DFT results

hydroxylated monoclinic HfO2(-111), with 2.3 terminal OH and 2.3 bridging OH per nm², band of the Mo-O stretch of O bonded to two Hf and Mo (mixed with the symmetric Hf-O stretch of O bonded to two Hf and Mo; one mode per cell) at the reacting site before the step O-MoF5* + H2O → O-MoF4(OH)* + HF (earlier: MoF6 binds at O-H and loses F as HF), 1.3 nm² cell
functional: rev-vdW-DF2
remark: not checked against measurements; other bonds also changed, which the equation doesn't show
integrated IR absorption intensity per cell, polarised along the surface normal: 150 km/mol

SiI$_3$OCH$_3$* → SiI$_2$OCH$_3$* + I* on O-precovered, Si-terminated NbSi$_2$(10-12) (11.7 O/nm²), simulation cell of 1.53 nm² in the surface plane
functional: harmonic transition-state theory on RPBE//rev-vdW-DF2
remark: the surface itself rearranges; the layer has a lower arrangement that the search missed; the layer rearranges into a higher form than its reference, and a lower one may exist; may include a further rebuilding of the surface; the reactant is unbound in this method, so this means little
log₁₀ of the forward rate constant k$_f$ (s⁻¹) at 200 °C: 3.3
log₁₀ of the forward rate constant k$_f$ (s⁻¹) at 300 °C: 4.9
log₁₀ of the forward rate constant k$_f$ (s⁻¹) at 400 °C: 6.1

extra silver atom in sp² amorphous BN, defect charge -1, E$_F$ at mid-gap, mean over cells (lowest-energy site in each)
functional: HSE06 on r2SCAN geometries
remark: not checked against measurements; the glass is a bond-switching model; the guest binds to a flaw of the glass in some cells; the glass settled further in some cells
incorporation energy relative to an isolated Ag atom: -0.19 eV

the reaction Ru(MeCp)2* → Ru(MeCp)* + (MeCp)* on Ru(0001) precovered with 7.5 CO per nm², 1.59 nm² cell
functional: rev-vdW-DF2
remark: this method missed its lab check on clean surfaces' barriers
activation energy from the adsorbed reactant: 1.46 eV

amorphous multicomponent oxide with In, Ga and Zn cations in a mole ratio of 2:1:1, In atom (bonded to 5 O; 3.31 Å from the defect) at an O vacancy with one H 2.3 Å away (charge -1; as H on metal; the missing O was bonded to 1 In, 1 Ga and 1 Zn; the metals nearest to the vacant site are Ga at 1.6 Å, In at 1.8 Å, Zn at 2.6 Å, Zn at 2.9 Å and Ga at 3.4 Å)
functional: r2SCAN
remark: not checked against measurements; a learned potential made the glass; metals trap two of the electrons, and in HSE06 such forms are almost never as stable as charge +1; without the cell's charged background, about 0.2 eV higher per unit of positive charge; with the core hole its sign may differ
In 1s binding energy shift without final-state effects, relative to the In average in the defect-free film: -0.01 eV
initial-state In 1s core-level binding energy shift relative to the same atom in the defect-free structure: 0.02 eV

YAG (Y3Al5O12) [Ia-3d], Fe on Al's site, on the 24d site with 4 O neighbours at a mean 1.77 Å
functional: DD-RSH-CAM
remark: less sure for a partly filled d or f shell; the host's gap may be too wide; this method missed its lab check
donor level (0/+) above E$_v$: 1.38 eV
donor ionization energy (0/+): 6.70 eV
acceptor ionization energy (-/0): 5.64 eV
acceptor level (-/0) below E$_c$: 2.44 eV

GeSe in the amorphous state, reaction Ge-Se + HF → Ge-F + H-Se of one molecule with one Ge-Se bond, site selected as typical, Ge–Se distance 2.4 Å, first shell of 4 Se for the attacked Ge and 2 Ge for the leaving Se, Ge–Se–Ge = 98°
functional: rev-vdW-DF2 on r2SCAN+rVV10 geometries
remark: not checked against measurements; a learned potential made the glass
pre-reactive complex energy relative to the separated reactants (free molecule and empty glass): -0.12 eV

molybdenum phosphide (MoP) [P-6m2], Mn diffusing by the vacancy mechanism, replacing phosphorus, with a phosphorus-site vacancy as its partner
functional: r2SCAN
Q$_B$(Mn, TS) from Bader charge analysis: 0.30 e
μ(Mn) at the transition state: 3.37 Bohr magnetons
V$_{rel}$ (saddle point): 0.3 Å³
d$_{min}$(Mn-Mo) at the TS: 2.54 Å
d$_{min}$(Mn-P) at the TS: 3.13 Å

clean Si(100)-p(2×2) with buckled dimers, band of the antisymmetric Hf-Cl stretch of Cl bonded to Hf (mixed with the motion of the slab's own bonds; one mode per cell) at the reacting site after the step HfCl3* → HfCl2* + Cl* (earlier: HfCl4 dissociates at its bond to Cl), lateral cell size 1.2 nm²
functional: r2SCAN+rVV10
remark: the product may have lower forms
average interatomic distance in the bonds that stretch: 2.298 Å
axial component of the bond's Cartesian interatomic force constant: 16.2 eV/Å²

Ge–Si bond cleavage in Ge(OH)F$_2$-SiH$_3$ (a cluster model of SiGe) by F⁻ in aqueous solution, 1 M etchant, 3 more waters treated explicitly, associative channel
functional: ωB97M-V/SMD//B3LYP-D4
remark: this method missed its lab check; no saddle was found, so a constrained structure stands in for it
Gibbs free energy of the first transition state (Ge-F bond formation) relative to the separated reactants at 25 °C: 22.9 kJ/mol

amorphous Ga-Zn-O with Ga:Zn = 1:1, Ga atom (bonded to 4 O; 3.00 Å from the defect) (the higher in coupling of 2 such) at interstitial H (charge -1; as a hydroxyl; nearest metals Zn at 2.2 Å, Zn at 2.4 Å, Ga at 2.5 Å, Ga at 3.0 Å and Ga at 3.0 Å)
functional: LAK on r2SCAN geometries
remark: such values missed their lab check; a learned potential made the glass; metals trap two of the electrons; includes a lasting rearrangement of the glass
⁷¹Ga quadrupole coupling C_Q (eQV_zz/h): 16.8 MHz

OH-terminated amorphous InGaZnO$_4$ (6.9 OH nm⁻²), C atom (in C6H16N2Zr; bonded to 2 H, N and C; one of 2 alike) of the adsorbed product of the step O-H* + O-Zr(NEtMe)3* → (O)2Zr(NEtMe)2* + HNEtMe (earlier: Zr(NEtMe)4 binds at O-H and loses NEtMe as HNEtMe), surface coverage 0.86 nm⁻²
functional: r2SCAN ΔSCF on r2SCAN+rVV10 geometries
remark: its lab check passed, but had no case like this; one small patch, and a learned potential made the glass; the surface is metastable, as it has a lower form; the product may have lower forms
C 1s core-level binding energy (CLBE, from the surface's pre-adsorption vacuum level, aligned to one measured peak): 290.26 eV